crystal & space group & system & theory & remark & net spin magnetic moment per cell [μB] & maximum local spin moment [μB] \\
\hline
manganese phosphorus trisulfide & C2/m & germanium-for-manganese substitution, 1 out of 6 & rev-vdW-DF2 & - & 5.001 & 4.173 \\
B6P & R-3m & C substituting for P, 1 in 4 & PW91 & doubtful & 0.500 & 0.010 \\
WMoSe₂Te₂ & P-6m2 & neutral interstitial lithium atom, supercell of 24 atoms & GGA-PBE & doubtful & 0.246 & 0.070 \\
strontium selenide & Fm-3m & neutral selenium vacancy, supercell of 32 atoms & LDA & doubtful & 0.218 & 0.005 \\
Ga₂AlN₃ & I-4m2 & magnesium-for-aluminum substitution, 1 out of 5 & LDA & doubtful & 0.000 & 0.000 \\
AlP & I-4m2 & Pb substituting for Al, under -0.8% of biaxial strain in the (001) plane, 6.25% Pb & LDA & doubtful: the moment doesn't fit the electron count, so bands are partly filled on this k-mesh & 0.884 & 0.098 \\
GaAl5As4Sb2 & P1 & Si substituting for Al (site 3 of 5), 1 in 10 & LDA & doubtful & 0.002 & 0.000 \\
Co₃Zn₂O₈ & P6₃mc & neutral antisite zinc on the cobalt sublattice, supercell of 26 atoms & optB86b-vdW & doubtful: the moment doesn't fit the electron count, so bands are partly filled on this k-mesh & 6.802 & 0.855 \\
Li5AgCl6 & P-3m1 & S substituting for Cl (site 2 of 3), 1 in 24 & GGA-PBEsol & - & 0.991 & 0.350 \\
β-cristobalite SiO2 & I-42d & neutral Cu interstitial, under +1% of biaxial strain in the (001) plane, 24-atom cell & GGA-PBEsol & - & 0.940 & 0.260 \\
KPd2O3 & R-3m & N substituting for O, 1 in 12 & GGA-PBEsol & doubtful & 0.396 & 0.085 \\
Ge2SbAlTe5 & P3m1 & neutral Te-on-Al antisite, 36-atom cell & vdW-DF-cx & doubtful & 0.297 & 0.052 \\
tantalum pentoxide & Pbam & neutral interstitial tantalum, supercell of 28 atoms & r²SCAN & - & 1 & 0.620 \\
AlBNP & P3m1 & neutral interstitial hydrogen atom, supercell of 36 atoms & PBE+D3(BJ) & doubtful: the moment doesn't fit the electron count, so bands are partly filled on this k-mesh & 0.556 & 0.031 \\
CsLuS₂ & P6₃/mmc & neutral lutetium vacancy, supercell of 32 atoms & PBE+D3(BJ) & doubtful & 2.998 & 0.500 \\
galaxite (manganese aluminate) & - & neutral manganese vacancy, supercell of 56 atoms & LAK & doubtful: the moment doesn't fit the electron count, so bands are partly filled on this k-mesh & 5.106 & 4.301 \\